MACE-MPA-0 (machine-learned potential) predicts that cubic Sn3GeC4 (P-43m, no. 215) has an energy of mixing from Sn3Ge5 and Sn3C5 in the P-43m structure of -185.2 meV/atom.